First-principles data

## tetragonal PdCs5O2Se (P4/mmm, No. 123)
r2SCAN+rVV10 results
total magnetic moment per atom: 0.11 μB/atom

## monoclinic Rh5Ni5Cr2 (C2/m, No. 12)
DFT (r2SCAN) results
total magnetic moment per atom: 0.00 μB/atom

## monoclinic NpSrO4 (C2/m, No. 12)
DFT (r2SCAN) results
total magnetic moment per atom: 0.17 μB/atom

## rhombohedral Mn2Ti3WP6O24 (R3, No. 146)
r2SCAN+U results
total magnetic moment per atom: 0.11 μB/atom

## Bi2CuFeO6 (R3)
r2SCAN+U results
total magnetic moment per atom: 0.30 μB/atom

## monoclinic Cu3YBa6O11 (Cm, No. 8)
DFT (r2SCAN) results
total magnetic moment per atom: 0.00 μB/atom

## Fr4Np3Si4O17 (C2/m)
r2SCAN+U results
total magnetic moment per atom: 0.11 μB/atom

## tetragonal CoLaSrO4 (I4mm, No. 107)
r2SCAN+U results
total magnetic moment per atom: 0.00 μB/atom